First-principles data

sulvanite-type Cu3TaTe4
functional: r²SCAN+rVV10
electron band mass: 1.00 m_0